{"formula": "bare α-Al2O3(0001)", "case": "F atom (bonded to B; one of 2 alike) of intact adsorbed BF3, coverage 0.73 per nm²", "xc": "PBEsol ΔSCF on r²SCAN+rVV10 geometries", "remark": "its lab check passed, but had no case like this; partly dissociated, with a bond stretched by over 18%", "F 1s core-electron binding energy (CEBE) from the adsorbate-free substrate's vacuum level on a scale anchored to one measured line [eV]": 691.33}
{"formula": "OH-terminated m-HfO2(-111) (terminal OH: 2.3 nm⁻², bridging OH: 2.3 nm⁻²)", "case": "F atom (bonded to W, and to Hf of the surface; one of 3 alike) of intact adsorbed WF6, θ = 0.76 nm⁻²", "xc": "r²SCAN ΔSCF on r²SCAN+rVV10 geometries", "remark": "its lab check passed, but had no case like this", "F 1s core-electron binding energy (CEBE) from the adsorbate-free substrate's vacuum level on a scale anchored to one measured line [eV]": 690.08}
{"formula": "pristine Ru(0001)", "case": "F atom (in F5W; bonded to W, and to Ru of the surface; F-W 1.97 Å, F-surface Ru 2.21 Å; one of 2 alike) of the adsorbed product of the step WF6 → WF5* + F*, θ = 0.99 nm⁻²", "xc": "RPBE ΔSCF on r²SCAN+rVV10 geometries", "remark": "its lab check passed, but had no case like this; the product may have lower forms", "F 1s XPS peak position on a Fermi-referenced binding-energy scale calibrated with one measured line [eV]": 684.39}
{"formula": "Si(111), with one H on each top Si atom", "case": "F atom (bonded to Si of the surface; one of 2 alike) of reacted F2 (split into 2 × F (on Si)), coverage 0.87 per nm²", "xc": "r²SCAN ΔSCF on r²SCAN+rVV10 geometries", "remark": "other products may be lower", "F 1s core-electron binding energy (CEBE) from the adsorbate-free substrate's vacuum level on a scale anchored to one measured line [eV]": 690.23}